Computed values

Within PBEsol on rescaled r²SCAN geometries, a free-standing 0.71 nm thick (111) film of Al3Sc [Pm-3m] (3 atomic layers, with 3.5 Cl atoms/nm² adsorbed in an ordered layer on the top face, 300 K, current along [10-1]) (remark: not checked against measurements) is found to have a fraction of bulk conductivity at the same constant scattering time of 0.210.